crystal, case, functional, remark, ΔE_ads for the molecularly adsorbed state (negative = stable) [eV]
bare W(110), "H2O adsorbed on a full inhibitor layer of 1-hexyne (bound by BuCCH → C6H9* + ½ H2; 5.4 per nm²), 1.48 nm² cell", RPBE//r²SCAN+rVV10, r2SCAN+rVV10 missed its lab check on layers' densities and losses, 0.28
amorphous HfO2 with 6.7 OH per nm², "HfCl4 adsorbed on a full inhibitor layer of trichloro(propyl)silane (bound by Si(nPr)Cl3 + H* → SiC3H7Cl2* + HCl; 2.5 per nm²), less one molecule per cell,, 1.19 nm² cell", rev-vdW-DF2//r²SCAN+rVV10, not checked against measurements; one patch of a glass that a learned potential made, -1.49
"dehydrated a-SiO2 (1.4 free OH nm⁻², strained and exposed Si)", "tricarbonyl(trimethylenemethane)ruthenium adsorbed on a full inhibitor layer of (dimethylamino)trimethylsilane (bound by SiMe3(NMe2) → SiC3H9* + C2H6N*; 0.7 per nm²), lateral cell area: 1.45 nm²", HSE06-D3(BJ)//r²SCAN+rVV10, not checked against measurements; one patch of a glass that a learned potential made; the slab has a lower form, -0.78
a-Al2O3 with an OH site density of 7.2 sites/nm², "H2 adsorbed on a full inhibitor layer of butanoic acid (bound by nPrCOOH + OH* → C4H7O2* + H2O; 4.5 per nm²), lateral cell area: 1.11 nm²", r²SCAN+rVV10, this method missed its lab check on layers' densities and losses; one patch of a glass that a learned potential made; the reference surface relaxed to a lower form; the slab has a lower form, -0.09
clean Mo(110) surface, "MoCl5 adsorbed on a full inhibitor layer of (dimethylamino)dimethyl(3,3,3-trifluoropropyl)silane (bound by SiMe2(C2H4CF3)(NMe2) → SiC7H15NF3* + ½ H2; 2.0 per nm²), lateral cell area: 1.54 nm²", optB88-vdW//r²SCAN+rVV10, "not checked against measurements; the adsorbed precursor is ionized, so this holds only at about one per cell", -2.00
clean Cu(111) surface, "bis(2,4-dimethylpentadienyl)ruthenium adsorbed on a full inhibitor layer of butanethiol (bound by BuSH → C4H9S* + ½ H2; 6.1 per nm²), lateral cell area: 1.48 nm²", r²SCAN+rVV10, not checked against measurements, -0.41
clean Ru(0001) surface, "bis(ethylcyclopentadienyl)ruthenium adsorbed on a full inhibitor layer of (tert-butyl)(dimethylamino)dimethylsilane (bound by SiMe2(tBu)(NMe2) → SiC8H20N* + ½ H2; 1.9 per nm²), lateral cell area: 1.57 nm²", optB88-vdW//r²SCAN+rVV10, not checked against measurements, -1.06
clean TiN(100), "trihydrido(trimethylamine)aluminium adsorbed on a full inhibitor layer of aniline (bound by aniline → C6H6N* + ½ H2; 4.5 per nm²), lateral cell area: 1.78 nm²", rev-vdW-DF2//r²SCAN+rVV10, not checked against measurements; its electronic state is in doubt, -0.30
"AlN(0001), with NH2 on three in four of the top Al atoms and NH3 on the rest, carrying the product of Ru(PhEt)(Et-chd) → Ru(PhEt)* + Et-chd", "H2 adsorbed, lateral cell area: 1.00 nm²", rev-vdW-DF2//r²SCAN+rVV10, not checked against measurements; includes a rearrangement of the surface; the polar slab has an unscreened field; the precursor's own reaction is doubtful, -0.15
Co(0001) surface with a full monolayer of hydrogen adsorbed at fcc sites, "MoF6 adsorbed, lateral cell area: 0.84 nm²", RPBE//r²SCAN+rVV10, not checked against measurements; crowded by its periodic images; the adsorbed molecule is an ion, 0.01
hydrogen-passivated Si0.5Ge0.5(100)-(2×1) surface with a single H on every dimer atom, "tetrakis(ethylmethylamido)hafnium adsorbed, lateral cell area: 1.22 nm²", optB88-vdW//r²SCAN+rVV10, not checked against measurements; crowded by its periodic images; one random arrangement of the alloy, -1.10
"amorphous WO3 with 4.1 OH per nm² (a model of tungsten's native oxide), carrying the product of O-H* + Ru(acac)2(CO)2 → O-Ru(acac)(CO)2* + Hacac", "H2 adsorbed, lateral cell area: 1.46 nm²", r²SCAN+rVV10, not checked against measurements; one patch of a glass that a learned potential made; the precursor's own reaction is doubtful, -0.09